Simulation summary

Zr2W3TiC6 (P4mm) | r2SCAN | lattice constant a 3.166 Å | lattice parameter c 13.36 Å | density 10.59 g/cm^3 | mean distance to the closest neighbouring atom 2.180 Å | minimum distance from Zr to its nearest neighbors 2.239 Å | maximum distance from Zr to its first-shell neighbors 2.294 Å
Zr3PdNiCuAl3 (P-6), -0.75% biaxial strain in the (11-20) plane | r2SCAN | lattice constant a 6.628 Å | lattice parameter c 3.884 Å | density 6.507 g/cm^3 | mean distance to the closest neighbouring atom 2.591 Å | minimum distance from Zr to its nearest neighbors 2.702 Å | maximum distance from Zr to its first-shell neighbors 3.095 Å
Ti2Mo5Co (Pmmm), +2% uniaxial strain along [100] | PBEsol | lattice constant a 3.174 Å | lattice constant b 4.345 Å | lattice parameter c 8.576 Å | density 8.906 g/cm^3 | mean distance to the closest neighbouring atom 2.623 Å | minimum distance from Co to its nearest neighbors 2.594 Å
CuGePS (R3m) | r2SCAN | lattice constant a 3.747 Å | lattice parameter c 18.46 Å | density 4.420 g/cm^3 | mean distance to the closest neighbouring atom 2.215 Å | minimum distance from S to its nearest neighbors 2.210 Å | maximum distance from S to its first-shell neighbors 2.284 Å